DFT results

Calculations on the (10-11) face of Co6ScGe4Si2 (#191) (11.2 Å film) with r2SCAN yield a surface energy per unit area of 1.85 J/m².
Calculations on the (110) face of In3HfSc2 (#123) (4.5 Å film) with PBEsol yield a DOS within ~0.2 eV of EF of 1.384 states/eV per atom.